cubic Ni2CoSn (F-43m)
functional: MACE-MPA-0 (machine-learned potential)
remark: not the ground state
wavenumber of the lowest-lying optical phonon at the Brillouin zone centre (negative if imaginary): 143.1 cm-1

tetragonal Mg4Bi2Se (P4/mmm)
functional: LDA
wavenumber of the lowest-lying optical phonon at the Brillouin zone centre (negative if imaginary): -69.40 cm-1

hexagonal ordered AlTe0.5Se0.5 (P6_3mc)
functional: rev-vdW-DF2
wavenumber of the lowest-lying optical phonon at the Brillouin zone centre (negative if imaginary): 19.00 cm-1

tetragonal ZrVCN (P4/mmm)
functional: PBEsol
remark: doubtful
wavenumber of the lowest-lying optical phonon at the Brillouin zone centre (negative if imaginary): 201.1 cm-1

Ta2IrCo5 (Amm2)
functional: PBEsol
wavenumber of the lowest-lying optical phonon at the Brillouin zone centre (negative if imaginary): 99.50 cm-1

trigonal ZnSiN2 (P3m1)
functional: PBEsol
wavenumber of the lowest-lying optical phonon at the Brillouin zone centre (negative if imaginary): 165.3 cm-1

Cu2O (Pn-3m), +4.5% shear strain between [001] and [110]
functional: rigid-ion Morse (force field)
wavenumber of the lowest-lying optical phonon at the Brillouin zone centre (negative if imaginary): -39.50 cm-1

glaserite-type K3NaSe2O8 (P-3m1), +1.5% uniaxial strain along [1-100]
functional: r²SCAN
wavenumber of the lowest-lying optical phonon at the Brillouin zone centre (negative if imaginary): 35.06 cm-1
average high-frequency dielectric constant: 2.420
orientationally averaged refractive index in the long-wavelength limit: 1.556

tetragonal Ag4TiS4 (I-42m)
functional: MACE-MPA-0 (machine-learned potential)
wavenumber of the lowest-lying optical phonon at the Brillouin zone centre (negative if imaginary): 23.65 cm-1

hexagonal MoP (P-6m2)
functional: PET-OMat-S (machine-learned potential)
wavenumber of the lowest-lying optical phonon at the Brillouin zone centre (negative if imaginary): 370.8 cm-1

MgCu2-type ThRu2
functional: CHGNet 0.3.0 (machine-learned potential)
wavenumber of the lowest-lying optical phonon at the Brillouin zone centre (negative if imaginary): -92.09 cm-1

WMoS2Te2 (P-6m2)
functional: rev-vdW-DF2
wavenumber of the lowest-lying optical phonon at the Brillouin zone centre (negative if imaginary): 30.30 cm-1